DFT results

* oxidative attack of HO<sub>2</sub>⁻ on the Si–Si bond of the Si(SiH<sub>3</sub>)F<sub>2</sub>–SiH<sub>3</sub> cluster model of Si in water, reactants plus 3 explicit H2O, etchant conc. 1 M, multistep oxidative route: LC-ωPBE-D3(BJ)/SMD//B3LYP-D4 (remark: this method missed its lab check) Gibbs energy of the fourth transition state relative to the separated reactants (Si-O forms, Si-Si breaks, O-O breaks and H transfer, 25 °C) 3.6 kJ/mol, ΔG of the product complex vs. separated reactants (25 °C) -581.8 kJ/mol
* the aqueous cleavage of the Si-O bond of Si(OH)2F-OSiH3 (a cluster model of SiO2) by water (helped by H2SO4), 3 further explicit waters, etchant at 1 mol/L, its parts already together, associative path: ωB97M-V/C-PCM//B3LYP-D4 (remark: this method missed its lab check) ΔG‡ of TS4 (Si–O bond scission) measured from the separated reactants at 25 °C 62.9 kJ/mol, ΔG of the product complex vs. separated reactants (25 °C) 31.2 kJ/mol
* Si–O bond cleavage in SiF<sub>3</sub>-OSiH<sub>3</sub> (a cluster model of SiO<sub>2</sub>) by NH<sub>2</sub>O⁻ in aqueous solution, associative attack at 1 molar etchant, with 3 more water molecules included explicitly: LC-ωPBE-D3(BJ)/SMD//B3LYP-D4 (remark: this method missed its lab check) Gibbs free energy of TS4 (Si–O bond formation) relative to the separated reactants at 25 °C -47.6 kJ/mol, Gibbs free energy change from the separated reactants to the fourth intermediate (an adduct) at 25 °C -78.7 kJ/mol, Gibbs energy of the fifth transition state relative to the separated reactants (Si-O breaks and H transfer, 25 °C) -30.5 kJ/mol, ΔG of the product complex vs. separated reactants (25 °C) -65.8 kJ/mol
* silicon nitride wet-etch step in which H2O cleaves the Si-N bond of the model cluster Si(NHSiH<sub>3</sub>)(NH<sub>2</sub>)<sub>2</sub>-NH<sub>2</sub> in aqueous solution, associative pathway in pure water, 3 extra explicit H2O: LC-ωPBE-D3(BJ)/SMD//B3LYP-D4 (remark: this method missed its lab check) ΔG‡ of TS4 (Si–N bond scission) measured from the separated reactants at 25 °C -9.8 kJ/mol, ΔG of the product complex vs. separated reactants (25 °C) -54.4 kJ/mol
* Si–O bond cleavage in Si(OSiH<sub>3</sub>)F<sub>2</sub>-OSiH<sub>3</sub> (SiO<sub>2</sub> cluster model) by HO<sub>2</sub>⁻ in aqueous solution with the anion's O–O bond left intact, associative attack at 1 molar etchant, with 3 more water molecules included explicitly: PBE0-D3(BJ)/SMD//B3LYP-D4 (remark: this method missed its lab check) ΔG‡ of TS4 (Si–O bond scission) measured from the separated reactants at 25 °C 19.5 kJ/mol, ΔG of the product complex vs. separated reactants (25 °C) -16.2 kJ/mol
* the aqueous cleavage of the Si-N bond of Si(NH2)3-N(SiH3)2 (a cluster model of silicon nitride) by H2SO4, 3 further explicit waters, etchant at 1 mol/L, its parts already together, associative path: PBE0-D3(BJ)/SMD//B3LYP-D4 (remark: this method missed its lab check) Gibbs free energy of TS4 (Si–O bond formation) relative to the separated reactants at 25 °C -54.1 kJ/mol, Gibbs free energy change from the separated reactants to the fourth intermediate (an adduct) at 25 °C -124.3 kJ/mol, Gibbs free energy of the fifth transition state (2 H transfers) relative to the separated reactants at 25 °C -48.8 kJ/mol, free energy of intermediate 5 (adduct) at 25 °C with respect to the separated reactants -56.8 kJ/mol, ΔG(isolated reactants → TS6) at 25 °C with the Si-N bond breaking in TS6 -47.8 kJ/mol, ΔG of the product complex vs. separated reactants (25 °C) -111.3 kJ/mol
* Ge-Si oxidation reaction of Ge(OH)<sub>3</sub>-SiH<sub>3</sub> (a molecular model of SiGe) with aqueous peroxyacetic acid, reactants plus 3 explicit H2O, etchant conc. 1 M, multistep oxidative route: LC-ωPBE-D3(BJ)/SMD//B3LYP-D4 (remark: this method missed its lab check) Gibbs energy of the fourth transition state relative to the separated reactants (Ge-O forms, O-O breaks and H transfer, 25 °C) 77.4 kJ/mol, ΔG of the product complex vs. separated reactants (25 °C) -431.1 kJ/mol
* aqueous reaction of H<sub>3</sub>PO<sub>4</sub> with Si(NH<sub>2</sub>)<sub>2</sub>F–NH<sub>2</sub> (a molecular model of silicon nitride) to cleave the Si–N linkage, associative attack at 1 molar etchant, with 3 more water molecules included explicitly: ωB97M-V/C-PCM//B3LYP-D4 (remark: this method missed its lab check; in ωB97M-V/SMD it lies below a neighboring minimum, so is no barrier from that side) ΔG(TS4) vs. separated reactants (H transfer, 25 °C) -38.7 kJ/mol
* OH⁻-induced splitting of the Ge–N bond in the oxidized germanium nitride surface model Ge(OH)<sub>3</sub>-NHGe(OH)<sub>3</sub> under aqueous conditions, associative attack at 1 molar etchant, with 3 more water molecules included explicitly: PBE0-D3(BJ)/SMD//B3LYP-D4 (remark: this method missed its lab check; in ωB97M-V/SMD it lies below a neighboring minimum, so is no barrier from that side) ΔG‡ of TS4 (Ge–N bond scission) measured from the separated reactants at 25 °C -4.0 kJ/mol
* Si–N scission of a water-solvated silicon nitride cluster (Si(NH<sub>2</sub>)<sub>2</sub>F-NHSiH<sub>3</sub>) by H<sub>3</sub>PO<sub>4</sub> in combination with the H<sub>3</sub>O⁺ cation, 3 additional explicit water molecules, 1 M preassociated etchant, associative pathway: LC-ωPBE-D3(BJ)/SMD//B3LYP-D4 (remark: this method missed its lab check) ΔG(TS4) vs. separated reactants (H transfer, 25 °C) -97.0 kJ/mol, Gibbs free energy change from the separated reactants to the fourth intermediate (an adduct) at 25 °C -132.1 kJ/mol, free energy of intermediate 5 (adduct) at 25 °C with respect to the separated reactants -145.0 kJ/mol, ΔG(isolated reactants → TS6) at 25 °C with the Si-N bond breaking in TS6 -94.5 kJ/mol, ΔG of the product complex vs. separated reactants (25 °C) -138.6 kJ/mol
* Si-O bond breaking by HF(aq) in SiO<sub>2</sub> modeled as a SiF<sub>3</sub>-OSi(OH)<sub>2</sub>F cluster, associative attack at 1 molar etchant, with 3 more water molecules included explicitly: r2SCAN-D4/SMD//B3LYP-D4 (remark: this method missed its lab check) ΔG‡ of TS4 (Si–O bond scission) measured from the separated reactants at 25 °C 10.3 kJ/mol, ΔG of the product complex vs. separated reactants (25 °C) -0.9 kJ/mol
* the aqueous cleavage of the Si-N bond of Si(OH)3-NH2 (a cluster model of silicon nitride) by F⁻, 1 further explicit water, etchant at 1 mol/L, associative path: LC-ωPBE-D3(BJ)/SMD//B3LYP-D4 (remark: this method missed its lab check; with so few waters the separated reactants lie too high, so the etchant seems too reactive) ΔG‡ of TS4 (Si–N bond scission) measured from the separated reactants at 25 °C 10.7 kJ/mol, ΔG of the product complex vs. separated reactants (25 °C) -32.8 kJ/mol
* aqueous reaction SiF<sub>3</sub>-NHSiH<sub>3</sub> + NH<sub>2</sub>O⁻ (Si–N scission, SiN_x cluster model), associative attack at 1 molar etchant, with 3 more water molecules included explicitly: LC-ωPBE-D3(BJ)/SMD//B3LYP-D4 (remark: this method missed its lab check; in ωB97M-V/SMD it lies below a neighboring minimum, so is no barrier from that side) ΔG(TS4) vs. separated reactants (H transfer, 25 °C) -38.3 kJ/mol, Gibbs energy of the hydrogen-transfer transition state TS5 referenced to infinitely separated reactants at 25 °C -57.2 kJ/mol
* aqueous reaction of NH<sub>3</sub> with Si(NH<sub>2</sub>)<sub>2</sub>F–NHSiH<sub>3</sub> (a molecular model of silicon nitride) to cleave the Si–N linkage, associative attack at 1 molar etchant, with 3 more water molecules included explicitly: ωB97M-V/C-PCM//B3LYP-D4 (remark: this method missed its lab check; in ωB97M-V/SMD it lies below a neighboring minimum, so is no barrier from that side) ΔG(TS4) vs. separated reactants (H transfer, 25 °C) 80.7 kJ/mol
* attack of HF<sub>2</sub>⁻, accompanied by NH<sub>4</sub>⁺, that cleaves the Si–O bond of SiF<sub>3</sub>-OSi(OH)<sub>3</sub> (a molecular model of SiO<sub>2</sub>) in water, 3 additional explicit water molecules, 1 M preassociated etchant, associative pathway: LC-ωPBE-D3(BJ)/SMD//B3LYP-D4 (remark: this method missed its lab check) ΔG‡ of TS4 (Si–O bond scission) measured from the separated reactants at 25 °C -15.4 kJ/mol, ΔG of the product complex vs. separated reactants (25 °C) -20.2 kJ/mol
* the aqueous cleavage of the Si-Ge bond of Si(OSiH3)(GeH3)2-GeH3 (a cluster model of SiGe under its native oxide) by HF2⁻, 3 further explicit waters, etchant at 1 mol/L, associative path: PBE0-D3(BJ)/SMD//B3LYP-D4 (remark: this method missed its lab check) ΔG‡ of TS4 measured from the separated reactants at 25 °C (step with 2 H transfers) 65.5 kJ/mol, ΔG of the product complex vs. separated reactants (25 °C) -43.9 kJ/mol
* the aqueous cleavage of the Si-N bond of Si(OH)3-NHSiH3 (a cluster model of silicon nitride) by HO2⁻ (keeping its O-O bond), 3 further explicit waters, etchant at 1 mol/L, associative path: LC-ωPBE-D3(BJ)/SMD//B3LYP-D4 (remark: this method missed its lab check; in ωB97M-V/SMD it lies below a neighboring minimum, so is no barrier from that side) ΔG‡ of TS4 (Si–N bond scission) measured from the separated reactants at 25 °C 20.3 kJ/mol
* Si-Si bond-breaking attack of HF<sub>2</sub>⁻(aq) on the SiHF<sub>2</sub>-SiH<sub>3</sub> cluster model of silicon, associative attack at 1 molar etchant, with 3 more water molecules included explicitly: ωB97M-V/SMD//B3LYP-D4 (remark: this method missed its lab check; in ωB97M-V/SMD it lies below a neighboring minimum, so is no barrier from that side) ΔG‡ of TS4 measured from the separated reactants at 25 °C (step with 2 H transfers) 12.3 kJ/mol
* Si-N cleavage in SiH(NH<sub>2</sub>)<sub>2</sub>-NHSiH<sub>3</sub> (cluster model of H-rich nitride or polysilazane, water as reactant and solvent, assisted by H<sub>3</sub>PO<sub>4</sub>), associative attack at 1 molar etchant, with 3 more water molecules included explicitly: r2SCAN-D4/SMD//B3LYP-D4 (remark: this method missed its lab check; in ωB97M-V/SMD it lies below a neighboring minimum, so is no barrier from that side) ΔG(TS4) vs. separated reactants (H transfer, 25 °C) -56.0 kJ/mol, Gibbs energy of the sixth transition state relative to the separated reactants (H transfer, 25 °C) -40.5 kJ/mol, Gibbs energy of the seventh transition state relative to the separated reactants (H transfer, 25 °C) -32.1 kJ/mol
* In–P oxidation reaction between HO<sub>2</sub>⁻ and the In(OH)<sub>2</sub>(H<sub>2</sub>O)–PH<sub>2</sub> molecular cluster model of InP in aqueous solution, reactants plus 3 explicit H2O, etchant conc. 1 M, multistep oxidative route: ωB97M-V/SMD//B3LYP-D4 (remark: this method missed its lab check; includes the metal's uptake of water; the metal may hold too few waters) ΔG‡ of TS4 (In–P bond scission) measured from the separated reactants at 25 °C -318.1 kJ/mol, ΔG of the product complex vs. separated reactants (25 °C) -342.3 kJ/mol
* aqueous Si–N bond cleavage in Si(NH<sub>2</sub>)<sub>2</sub>(OH)-N(SiH<sub>3</sub>)<sub>2</sub> (Si3N4 cluster model) by H2O with the assistance of H<sub>3</sub>PO<sub>4</sub>, associative attack at 1 molar etchant, with 3 more water molecules included explicitly: r2SCAN-D4/SMD//B3LYP-D4 (remark: this method missed its lab check; in ωB97M-V/SMD it lies below a neighboring minimum, so is no barrier from that side) ΔG(TS4) vs. separated reactants (H transfer, 25 °C) -62.0 kJ/mol, Gibbs energy of the seventh transition state relative to the separated reactants (H transfer, 25 °C) -18.3 kJ/mol
* H<sub>2</sub>SO<sub>4</sub>-mediated Si–O bond hydrolysis in SiF<sub>3</sub>–OSiH<sub>3</sub> (SiO<sub>2</sub> cluster model) in water, 3 additional explicit water molecules, 1 M preassociated etchant, associative pathway: r2SCAN-D4/SMD//B3LYP-D4 (remark: this method missed its lab check; no saddle was found, so a constrained structure stands in for it) ΔG‡ of TS4 (Si–O bond scission) measured from the separated reactants at 25 °C 41.4 kJ/mol
* aqueous reaction of H<sub>2</sub>SO<sub>4</sub> with Si(NH<sub>2</sub>)<sub>2</sub>(OH)–NHSiH<sub>3</sub> (a molecular model of silicon nitride) to cleave the Si–N linkage, 3 additional explicit water molecules, 1 M preassociated etchant, associative pathway: r2SCAN-D4/SMD//B3LYP-D4 (remark: this method missed its lab check; in ωB97M-V/SMD it lies below a neighboring minimum, so is no barrier from that side) ΔG(TS4) vs. separated reactants (H transfer, 25 °C) -82.3 kJ/mol
* the aqueous cleavage of the Si-F bond of Si(OSiH3)3-F (a cluster model of fluorinated SiO2) by water, 3 further explicit waters, in pure water, associative path: DLPNO-CCSD(T)/CBS//B3LYP-D4 plus ωB97M-V/SMD solvation (remark: this method missed its lab check) Gibbs energy of the fourth transition state relative to the separated reactants (Si-F breaks and 2 H transfers, 25 °C) 85.2 kJ/mol, ΔG of the product complex vs. separated reactants (25 °C) 44.1 kJ/mol
* Si–O bond cleavage in SiF<sub>3</sub>-OSiF<sub>3</sub> (a cluster model of SiO<sub>2</sub>) by HF<sub>2</sub>⁻ in aqueous solution, associative attack at 1 molar etchant, with 3 more water molecules included explicitly: ωB97M-V/C-PCM//B3LYP-D4 (remark: this method missed its lab check) Gibbs energy of the fourth transition state relative to the separated reactants (Si-F forms and H transfer, 25 °C) -25.2 kJ/mol, Gibbs free energy change from the separated reactants to the fourth intermediate (an adduct) at 25 °C -43.0 kJ/mol, Gibbs energy of the fifth transition state relative to the separated reactants (Si-O breaks and H transfer, 25 °C) -39.7 kJ/mol, ΔG of the product complex vs. separated reactants (25 °C) -66.3 kJ/mol
* the aqueous cleavage of the Si-N bond of SiF3-NHSiH3 (a cluster model of silicon nitride) by F⁻, 3 further explicit waters, etchant at 1 mol/L, associative path: ωB97M-V/SMD//B3LYP-D4 (remark: this method missed its lab check) ΔG‡ of TS4 (Si–N bond scission) measured from the separated reactants at 25 °C -35.6 kJ/mol, ΔG of the product complex vs. separated reactants (25 °C) -51.6 kJ/mol
* cleavage of the Si–H bond in the SiGe cluster model Si(GeH<sub>3</sub>)F<sub>2</sub>-H by aqueous F⁻, associative attack at 1 molar etchant, with 3 more water molecules included explicitly: LC-ωPBE-D3(BJ)/SMD//B3LYP-D4 (remark: this method missed its lab check) Gibbs energy of the fourth transition state relative to the separated reactants (Si-H breaks and 3 H transfers, 25 °C) 76.2 kJ/mol, ΔG of the product complex vs. separated reactants (25 °C) -95.2 kJ/mol
* aqueous reaction of HF with SiF<sub>3</sub>–NH<sub>2</sub> (a molecular model of silicon nitride) to cleave the Si–N linkage, associative attack at 1 molar etchant, with 3 more water molecules included explicitly: LC-ωPBE-D3(BJ)/SMD//B3LYP-D4 (remark: this method missed its lab check) Gibbs energy of the fourth transition state relative to the separated reactants (Si-N breaks and 3 H transfers, 25 °C) -1.5 kJ/mol, ΔG of the product complex vs. separated reactants (25 °C) -93.2 kJ/mol
* acid hydrolysis of the Si–N bond in the silicon nitride cluster model Si(NHSiH<sub>3</sub>)(OH)<sub>2</sub>-NHSiH<sub>3</sub> by H<sub>3</sub>O⁺ in aqueous solution, associative attack at 1 molar etchant, with 3 more water molecules included explicitly: ωB97M-V/SMD//B3LYP-D4 (remark: this method missed its lab check; no saddle was found, so a constrained structure stands in for it) ΔG‡ of TS4 (Si–N bond scission) measured from the separated reactants at 25 °C 11.8 kJ/mol
* the aqueous cleavage of the Si-O bond of Si(OH)3-OAl(OH)2(H2O) (a cluster model of a silicate of Al) by water (helped by H3PO4), 3 further explicit waters, etchant at 1 mol/L, associative path: PBE0-D3(BJ)/SMD//B3LYP-D4 (remark: this method missed its lab check; includes the metal's uptake of water; the metal may hold too few waters; forms with a further bridge, which can be much lower, were left out) ΔG‡ of TS4 (Si–O bond scission) measured from the separated reactants at 25 °C 48.8 kJ/mol, ΔG of the product complex vs. separated reactants (25 °C) 5.6 kJ/mol
* Si–O bond cleavage in Si(OH)F<sub>2</sub>-OSiH<sub>3</sub> (a cluster model of SiO<sub>2</sub>) by HF<sub>2</sub>⁻ in aqueous solution, associative attack at 1 molar etchant, with 6 more water molecules included explicitly: PBE0-D3(BJ)/SMD//B3LYP-D4 (remark: this method missed its lab check) ΔG‡ of TS4 (Si–O bond scission) measured from the separated reactants at 25 °C 18.2 kJ/mol, ΔG of the product complex vs. separated reactants (25 °C) -11.8 kJ/mol
* the aqueous cleavage of the Si-O bond of Si(OH)2F-OSiH3 (a cluster model of SiO2) by acid hydrolysis with H3O⁺, 4 further explicit waters, etchant at 1 mol/L, associative path: ωB97M-V/SMD//B3LYP-D4 (remark: this method missed its lab check; probably too high, as the hydronium must stay beside the bond) ΔG‡ of TS4 (Si–O bond scission) measured from the separated reactants at 25 °C 65.1 kJ/mol, ΔG of the product complex vs. separated reactants (25 °C) 44.6 kJ/mol